VPO4 (Pnma, #62)
functional: r²SCAN+U shifted to the HSE06 gap
refractive index na at 589 nm: 1.84
refractive index for 589 nm light polarised parallel to the b-axis: 1.84
refractive index for 589 nm light polarised parallel to the c-axis: 1.89

NaCu(IO3)3 (P-1, #2)
functional: r²SCAN shifted to the HSE06 gap
refractive index for 589 nm light polarised at an angle of 23° to the b-axis: 1.87
n(589 nm) at 32° from the a axis: 1.94
n(589 nm) nearly ⊥ ab: 1.97

C16H30Si2 (P-1)
functional: r²SCAN+rVV10 shifted to the HSE06 gap
refractive index at 589 nm at 36° to the c axis: 1.58
refractive index for 589 nm light polarised at an angle of 28° to the b-axis: 1.60
n(589 nm) at 55° from the a axis: 1.92

RbTl3Cr2Cl9 (P-3m1)
functional: r²SCAN+U+rVV10 shifted to the HSE06 gap
ordinary-ray index of refraction at a wavelength of 589 nm: 1.79
refractive index for 589 nm light polarised parallel to the c-axis: 1.69

Hg2SiSe4 (I-4)
functional: r²SCAN+rVV10 shifted to the HSE06 gap
ordinary-ray index of refraction at a wavelength of 589 nm: 3.39
refractive index for 589 nm light polarised parallel to the c-axis: 3.16

K2TaCl6 (I4/mmm, #139)
functional: r²SCAN+rVV10 shifted to the HSE06 gap
ordinary-ray index of refraction at a wavelength of 589 nm: 1.86
refractive index for 589 nm light polarised parallel to the c-axis: 1.88
experiment: K2TaCl6 (phase not stated): refractive index 1.789

AgCdAlF6 (P-31c, #163)
functional: r²SCAN shifted to the HSE06 gap
ordinary-ray index of refraction at a wavelength of 589 nm: 1.51
refractive index for 589 nm light polarised parallel to the c-axis: 1.49

Cs2KNaH4 (P2/m)
functional: r²SCAN shifted to the HSE06 gap
n(589 nm) at 7° from the a axis: 1.75
refractive index for 589 nm light polarised parallel to the b-axis: 1.75
n(589 nm) nearly ⊥ ab: 1.76